{"compound": "BaSrCu2O3", "space_group": "P-1, no. 2", "method": "DFT-r2SCAN", "energy of mixing from Ba2Cu2O3 and Sr2Cu2O3 in the C2/m structure [meV/atom]": 10.97}